Computed values

crystal, symmetry, case, theory, remark, result
TaMo2ReS8, "Pmm2, orthorhombic", -, PET-OMAD-S+D3(BJ) (machine-learned potential), -, formation energy -1.07 eV atom⁻¹
Zn3Ge3P4Cl4, "Imm2, orthorhombic", -, SevenNet-0 (machine-learned potential), doubtful: it relaxed to a cell whose proportions differ from the given one's by over 8%, lowest ω_opt(Γ) (< 0 if imaginary) -28.37 cm^-1
MgAl2S2Se2, "I4_1md, tetragonal", under biaxial strain of +3.6% in the (001) plane, PBE0, -, computed E_g (direct) 2.960 eV
Pb2ZnS3, "P-3m1, trigonal", -, rSCAN, -, computed band gap 0.31 eV
B2S2Te, "I4_1md, tetragonal", under an applied pressure of 4.5 GPa, HSE06@PBE, -, computed E_g (direct) 2.693 eV
PbSi5Ge6, "Pmm2, orthorhombic", -, PBE, doubtful: it includes the strain energy of another functional's geometry, formation energy 0.11 eV atom⁻¹
L12 NbCo3, "Pm-3m, cubic", under an applied pressure of 7.5 GPa, optB88-vdW, -, computed band gap 0.00 eV
Ga3Al3N5As, "Cm, monoclinic", "+2% biaxial strain in (010), no Poisson relaxation", PBE, -, mean NN distance 2.008 Å; min. Ga–1NN distance 1.988 Å; distance from Ga to its farthest first-shell neighbor 2.099 Å
Ba2CoSe2O6Cl2, "Pnnm, orthorhombic", "ε_[010] = -0.5%, uniaxial", PBEsol, -, maximum local spin moment 2.541 Bohr magnetons; strain energy per atom 0.064 meV/atom; axial stress under uniaxial loading (tensile positive) -0.157 GPa
Bi2FeAlS6, "R3, rhombohedral", -, rSCAN, -, magnetic moment 0.50 μ_B/atom
In3Ga3Se2STe3, -, two-dimensional (2D) nanosheet, PBE0+D3(BJ)-ATM, -, computed E_g (direct) 1.643 eV
Ge2STe, "Cm, monoclinic", "ε_[100] = +2.4%, uniaxial", PBE, -, strain energy per atom 0.986 meV/atom; axial stress under uniaxial loading (tensile positive) 0.520 GPa
ZrTi3O8, "P2/m, monoclinic", -, PBEsol, doubtful, electron effective mass 0.86 mₑ
Ba2YNbO6 (barium yttrium niobate), "Fm-3m, cubic", "+1.5% strain along [111], no Poisson relaxation", PBE, doubtful, m_h* (harmonic average over directions) 1.482 mₑ
IrPtO4, "P-3m1, trigonal", under biaxial strain of -1.6% in the (0001) plane, PBE+D3(BJ), doubtful, strain energy per atom 8.512 meV/atom
InGa2AlO6, "Cm, monoclinic", -, RPBE, -, m_h* (harmonic average over directions) 3.087 mₑ